DFT results

Ru2Ge3 (space group P-4c2, No. 116), substitutional Zn on the Ge site (5-fold site), site fraction 1/24
functional: r2SCAN+rVV10
substitutional energy: 1.5 eV

ZnPd4Sc2Y (space group R-3m, No. 166), substitutional In on the Zn site, site fraction 1/4
functional: r²SCAN
substitutional energy: -0.2 eV

Nb3Au2 (space group I4/mmm), Sb substituting for Au, 1 in 10
functional: r²SCAN
substitutional energy: 0.6 eV

beta-InSe (space group P63/mmc), Au substituting for Se, 1 in 16
functional: PET-OMat-S+D3(BJ) (machine-learned potential)
substitutional energy: 2.0 eV

AuHf4C2S (space group P-6m2, No. 187), substitutional B on the C site, site fraction 1/8
functional: r²SCAN
substitutional energy: 0.8 eV

Bi2PtSe (space group R-3m, No. 166), substitutional Te on the Se site, site fraction 1/7
functional: PET-OMat-S (machine-learned potential)
remark: doubtful: it relaxed to a cell whose proportions differ from the given one's by over 8%
substitutional energy: 0.3 eV

Co2BaS3 (space group Cmcm, No. 63), substitutional N on the S site (4-fold site), site fraction 1/12
functional: r2SCAN+rVV10
remark: doubtful: it includes the strain energy of another functional's geometry
substitutional energy: 1.5 eV

chalcopyrite ZnGeP2 (space group I-42d), W substituting for Ge, 1 in 10
functional: r²SCAN
substitutional energy: 1.8 eV

fluorite-type PtSn2 (space group Fm-3m), Zn substituting for Pt, 1 in 8
functional: r²SCAN
remark: doubtful
substitutional energy: 2.0 eV

PdTe2 (space group P-3m1), W substituting for Pd, 1 in 9
functional: HSE
remark: doubtful: a missing or small moment may come from starting with too little spin, or none
substitutional energy: 2.7 eV

YFeC (space group P42/mmc), La substituting for Y, 1 in 8
functional: r2SCAN+rVV10
substitutional energy: 0.8 eV

ZnRuZr2 (space group P4/mmm, No. 123), substitutional Pt on the Ru site, site fraction 1/8
functional: r2SCAN+SOC
remark: doubtful: it includes the strain energy of another functional's geometry
substitutional energy: -0.3 eV

ordered CdSe0.6Te0.4 (space group Cm, No. 8), substitutional As on the Te site (site 1 of 2), site fraction 1/6
functional: HSE
remark: doubtful: it includes the strain energy of another functional's geometry
substitutional energy: 1.8 eV

Ga4Nb5 (space group P6_3/mcm, No. 193), substitutional Li on the Ga site (9-fold site), site fraction 1/16
functional: r2SCAN+SOC
remark: doubtful: it includes the strain energy of another functional's geometry
substitutional energy: 2.4 eV

Au3Ni2Ti3 (space group P-62m, No. 189), substitutional Sc on the Ti site, site fraction 1/9
functional: HSE
remark: doubtful: it includes the strain energy of another functional's geometry
substitutional energy: -0.7 eV

ilmenite-type calcium stannate, substitutional Pt on the Ca site, site fraction 1/6
functional: GGA-PBEsol
substitutional energy: 8.2 eV